ordered In$_{2.5}$Al$_{0.5}$NAs$_2$ in P3m1, neutral point defect H$_\text{i}$, 36-atom cell, chemical potentials of the pure elements by HSE06 (remark: doubtful: it includes the strain energy of another functional's geometry) -> formation energy -0.7 eV
W$_3$VCN$_3$ in P3m1, neutral point defect Va$_\text{W}$ (site 1 of 3), 32-atom cell, chemical potentials of the pure elements by r²SCAN -> formation energy 2.0 eV
ordered Sn$_{0.0625}$Ge$_{0.875}$Si$_{0.0625}$ in R3m, neutral point defect Cu$_\text{i}$, 48-atom cell, chemical potentials of the pure elements by r²SCAN -> formation energy 1.9 eV
Nb$_2$PdSe$_6$ in C2/m, neutral point defect Pd$_\text{Se}$ (site 1 of 3), 45-atom cell, chemical potentials of the pure elements by PET-MAD-S 1.6 (machine-learned potential) (remark: doubtful: it includes the strain energy of another functional's geometry) -> formation energy 1.9 eV